Computed values

Formula & System & Method & Shortest bond from adsorbate C to surface Mo [Å] \\
\hline
tricarbonyl(1,3-cyclohexadiene)ruthenium adsorbed on bare Mo(110) & coverage 0.89 per nm², intact & vdW-DF2 & 2.18 \\